Computed values

- wurtzite BP [P6$_3$mc], -0.5% equibiaxial strain in (0001): DFT-LDA conduction-band effective mass 0.33 mₑ [experimental value: unstrained BP (zincblende, F-43m): electron mass = 0.67 m_e (300 K)]
- Ba2ZrHfO6 [Fm-3m]: MS2 conduction-band effective mass 0.49 mₑ
- WMoSe3Te, sheet: DFT (PBE) conduction-band effective mass 0.49 mₑ
- HfS$_2$, free-standing 2D crystal: DFT (PBE) conduction-band effective mass 0.44 mₑ
- trigonal GeBi$_4$Te$_7$ [P$\bar{3}$m1]: r2SCAN meta-GGA conduction-band effective mass 0.13 mₑ [experimental value: electron mass = 0.27 m_e (conductivity mass, strongly degenerate n-type, reflectivity)]
- RbCdF3 [Pm-3m], at the lattice parameters of CsCdF3: DFT (PBE) conduction-band effective mass 0.43 mₑ
- rutile TiO$_2$ [P4$_2$/mnm], -3% equibiaxial strain in (001): DFT (PBEsol) (remark: doubtful) conduction-band effective mass 0.84 mₑ [experimental value: unstrained TiO2 (anatase, I41/amd): electron mass = 1 m_e (approximate)]
- ZnTe [F-43m]: DFT (PBE) conduction-band effective mass 0.08 mₑ [experimental value: electron mass = 0.12 m_e (average weighted mass)]